Computed values

[HSE06@PBE] Ga2InP3 (space group No. 156), ε_biax = -2.25% in the (0001) plane, all other strains zero: calculated energy gap = 1.87 eV